Simulation summary

C7H17NaO10 (P21) by r2SCAN+rVV10 → B0 24 GPa